formula & system & method & remark & result \\
\hline
reaction Ru(dmpd)* → Ru* + dmpd* on Ru(0001) & dmpd: 2,4-dimethylpentadienyl & r2SCAN+rVV10//rev-vdW-DF2 & the same calculation in rev-vdW-DF2 missed its lab check; the barrier may be too low, as DFT didn't follow the whole path & activation energy from the adsorbed reactant 0.78 eV \\
zinc-blende GaAs & $\mathrm{O_{As}}$–$\mathrm{V_{Ga}}$, in its lowest form at each charge & HSE06 & - & lowest principal value of the defect elastic dipole, q = -2, Fermi energy at the valence-band maximum (expansion positive) -17.1 eV; elastic dipole tensor, middle principal component, q = -2, E$_{F}$ at VBM, positive if the defect expands the lattice -17.1 eV; maximum eigenvalue of the elastic dipole tensor P$_{ij}$ for q = -2 and E$_{F}$ = E$_{VBM}$ (positive = expansive) -8.1 eV \\
a single Ru adatom on Cu(100) with a quarter monolayer of N & - & PBEsol & not checked against measurements; the added element's arrangement is assumed & E$_{d}$ (hopping, easiest direction) 0.910 eV \\
gas-phase dissociation GeMeI3⁻ → GeI3 + CH3⁻ & - & ωB97M-V//ωB97X-D3(BJ) & not checked against measurements & ΔE$_{diss}$(0 K) 4.93 eV \\